First-principles data

crystal, system, theory, remark, result
SiF3N(CH3)2* → N(CH3)2* + SiF3* on Si-terminated tetragonal MoSi2(112), -, RPBE//rev-vdW-DF2, "the reactant is unbound in this method, so this means little", forward activation barrier from the adsorbed reactant 0.77 eV
dissociation of adsorbed CH2C(O)O into adsorbed CHC(O)O and H on Ir(211), -, optB88-vdW//rev-vdW-DF2, the same calculation in rev-vdW-DF2 missed its lab check, forward activation barrier from the adsorbed reactant 0.76 eV
CH3CH2CH2* decomposition to CH3CH2CH* + H* over Mo/N-terminated β-Mo2N(001), -, RPBE//rev-vdW-DF2, -, forward activation barrier from the adsorbed reactant 0.82 eV
the reaction Mo(CH3C(O)CC(CH3)O)(acac)2* → Mo(acac)2* + CH3C(O)CC(CH3)O* on Mo(110), acac: acetylacetonate, RPBE//rev-vdW-DF2, -, forward activation barrier from the adsorbed reactant 0.83 eV
reaction CH2NH2* → CHNH2* + H* on Si-terminated ZrSi2(021) (axes c < a < b), -, optB88-vdW//rev-vdW-DF2, the same calculation in rev-vdW-DF2 missed its lab check, forward activation barrier from the adsorbed reactant 1.27 eV
the reaction Ta(NH)F4* → Ta(NH)F3* + F* on N-terminated ε-TaN(10-11), -, RPBE//rev-vdW-DF2, "the barrier may be too low, as DFT didn't follow the whole path", forward activation barrier from the adsorbed reactant 0.45 eV
elementary step BBB* → B2* + B* on the Si-terminated (011) surface of PtSi (axes b < a < c), -, RPBE//rev-vdW-DF2, the surface itself rearranges, forward activation barrier from the adsorbed reactant 0.97 eV
reaction TiBr* → Ti* + Br* on Si-terminated C54-TiSi2(111) precovered with 8.8 Si per nm², 1.36 nm² surface supercell, r2SCAN+rVV10//rev-vdW-DF2, the same calculation in rev-vdW-DF2 missed its lab check on clean surfaces' barriers, "forward activation barrier from the adsorbed reactant 1.03 eV; reverse barrier height, E_b,rev, from products at infinite separation on the surface 0.23 eV; transition-state destabilization relative to the clean surface, both energies referenced to the gas (positive = less stable) -0.09 eV"
the reaction CH3C* → CH3* + C* on Ru(0001), -, rev-vdW-DF2, "this method missed its lab check; a stray imaginary mode, so a lower structure may lie near", forward activation barrier from the adsorbed reactant 1.45 eV
*CH3O → *HCHO + *H on the Co/Si-terminated CoSi(100) facet, -, r2SCAN+rVV10//rev-vdW-DF2, the same calculation in rev-vdW-DF2 missed its lab check; the energy of spin polarization is rev-vdW-DF2's; the slab's lower magnetic state isn't used, forward activation barrier from the adsorbed reactant 0.72 eV
splitting of adsorbed CH3NH into adsorbed CH3N and one hydrogen adatom on the silicon-terminated (210) face of TiSi (axis lengths b < c < a), -, rev-vdW-DF2, this method missed its lab check, forward activation barrier from the adsorbed reactant 0.76 eV
*AlH(CH3)2 → *Al(CH3)2 + *H on the Al/Ni-terminated NiAl(110) facet, -, rev-vdW-DF2, this method missed its lab check, "forward activation barrier from the adsorbed reactant 0.06 eV; transition-state level on the energy profile, with the gas-phase reactant as zero -1.72 eV"
Al(CH3)2Cl* → Al(CH3)2* + Cl* on Al-terminated θ-CuAl2(001) with 10.9 N/nm² preadsorbed, 1.46 nm² surface supercell, r2SCAN+rVV10//rev-vdW-DF2, the same calculation in rev-vdW-DF2 missed its lab check on clean surfaces' barriers; the surface itself rearranges; may include a further rebuilding of the surface, "forward activation barrier from the adsorbed reactant 0.99 eV; reverse barrier height, E_b,rev, from products at infinite separation on the surface 0.18 eV"
surface dissociation step H2(ad) → 2 H(ad) on rhodium(111) with a pre-existing iodine coverage of 6.0 atoms per nm², 1.01 nm² surface supercell, optB88-vdW//rev-vdW-DF2, the same calculation in rev-vdW-DF2 missed its lab check on clean surfaces' barriers, "forward activation barrier from the adsorbed reactant 0.05 eV; reverse barrier height, E_b,rev, from products at infinite separation on the surface 0.34 eV; transition-state level on the energy profile, with the gas-phase reactant as zero -0.16 eV; transition-state destabilization relative to the clean surface, both energies referenced to the gas (positive = less stable) 0.19 eV"
reaction Sc(acac)3* → Sc(acac)2* + acac* on Sc/Si-terminated ScSi(010) (axes c < a < b), acac: acetylacetonate, optB88-vdW//rev-vdW-DF2, the same calculation in rev-vdW-DF2 missed its lab check; the program warned about an electronic state, "forward activation barrier from the adsorbed reactant 0.90 eV; transition-state level on the energy profile, with the gas-phase reactant as zero -4.94 eV"
dissociation of adsorbed AlH2 into adsorbed AlH and H on Pt(111), -, r2SCAN+rVV10//rev-vdW-DF2, the same calculation in rev-vdW-DF2 missed its lab check; a bond is so stretched that an adsorbate may be little more than its pieces, forward activation barrier from the adsorbed reactant 0.06 eV